Computed values

PBEsol gives Cu: the Cu(100) surface with 1 Cu and 2 Si added, structure f45df7 a net change in energy since the start of -0.10 eV.
PBEsol predicts that SiC: 4H-SiC with 3 H added and 1 Si removed, in charge state +1, structure 67870a has a net change in energy since the start of -2.31 eV.